formula; space group; case; functional; remark; result
Sc2Cu2In (100) surface; No. 127; 10.7 Å thick film; PBEsol; -; density of states within about 0.2 eV of the Fermi level 0.941 states/eV per atom
Zr4ZnGaC2 (11-20) surface; No. 187; 4.9 Å thick film; LDA; -; density of states within about 0.2 eV of the Fermi level 0.904 states/eV per atom
Ta2PtPd4; C2/m; (100) surface, 8.9 Å film; LDA; -; density of states within about 0.2 eV of the Fermi level 0.701 states/eV per atom
Hf2CSi; No. 194; -; LDA; -; density of states within about 0.2 eV of the Fermi level 0.334 states/eV per atom
HfZr2Rh3; -; (001) film, about 15 Å thick (on the ordered crystal's own axes), with Co for the outermost Rh; HISS; -; density of states within about 0.2 eV of the Fermi level 0.355 states/eV per atom
MoSn5; I4/mcm; (100) surface, 7.1 Å film; PBEsol; doubtful; density of states within about 0.2 eV of the Fermi level 0.551 states/eV per atom
YPt2Si (100) surface; No. 62; 10.9 Å thick film; HSE06; -; density of states within about 0.2 eV of the Fermi level 0.440 states/eV per atom
Y2Pt6P (10-11) surface; No. 166; 14.0 Å thick film; HISS; -; density of states within about 0.2 eV of the Fermi level 0.285 states/eV per atom
SrCo2Ga2; -; (100) film, ~10 Å thick, outermost Ga replaced by Al; PBEsol; -; "density of states within about 0.2 eV of the Fermi level 0.730 states/eV per atom; spin polarisation near the Fermi level -27.61 %; largest spin moment on one atom 1.159 μB"
MnNiN2 (110) surface; No. 122; 7.5 Å thick film; PBEsol; -; density of states within about 0.2 eV of the Fermi level 0.641 states/eV per atom
Y3Pd2 (100) surface; No. 127; 11.5 Å thick film; r2SCAN; -; density of states within about 0.2 eV of the Fermi level 0.936 states/eV per atom
Cu2Sb2Se5; No. 12; sheet, 1-layer slab; rVV10; -; density of states within about 0.2 eV of the Fermi level 0.592 states/eV per atom
Co2Pt4CuAl; Cm; (010) surface, 5.4 Å film; r2SCAN; -; "density of states within about 0.2 eV of the Fermi level 0.621 states/eV per atom; spin polarisation near the Fermi level -18.99 %; largest spin moment on one atom 2.126 μB"
TaW2Mo8 (110) surface; No. 12; 4.1 Å thick film; r2SCAN; -; density of states within about 0.2 eV of the Fermi level 0.837 states/eV per atom
La2AgSi; -; (010) film, about 9 Å thick (on the ordered crystal's own axes), with Li for the outermost Ag; AM05; -; density of states within about 0.2 eV of the Fermi level 0.921 states/eV per atom
WPt2Ni (100) surface; No. 139; 3.8 Å thick film; PBEsol; -; density of states within about 0.2 eV of the Fermi level 1.256 states/eV per atom
LaPdGeP; No. 129; -; r2SCAN+SOC; -; density of states within about 0.2 eV of the Fermi level 0.453 states/eV per atom
MnAgZn; No. 129; -; LDA; -; density of states within about 0.2 eV of the Fermi level 0.562 states/eV per atom
ScZnSn (010) surface; No. 62; 4.3 Å thick film; r2SCAN+SOC; -; density of states within about 0.2 eV of the Fermi level 0.909 states/eV per atom
Hf3VS4Se4; Pm; sheet, 1 layer; rVV10; -; "density of states within about 0.2 eV of the Fermi level 0.415 states/eV per atom; spin polarisation near the Fermi level 86.60 %; largest spin moment on one atom 1.147 μB"
Cs2TaI6 (111) surface; No. 225; 6.6 Å thick film; PBEsol; -; density of states within about 0.2 eV of the Fermi level 1.068 states/eV per atom
MgCu2In; P63/mmc; -; PBEsol; -; "density of states within about 0.2 eV of the Fermi level 0.289 states/eV per atom; shear modulus (Hill average) 40.88 GPa; Young's modulus (Hill average) 106.5 GPa; elastic constant C11 157.7 GPa; elastic constant C12 84.67 GPa; elastic constant C13 40.64 GPa"
V4SiSb2 (101) surface; No. 140; 8.4 Å thick film; HSE06; -; density of states within about 0.2 eV of the Fermi level 0.421 states/eV per atom
Hf2PSe; No. 160; -; LDA; -; "density of states within about 0.2 eV of the Fermi level 0.601 states/eV per atom; mean Fermi velocity 4.676 10⁵ m/s"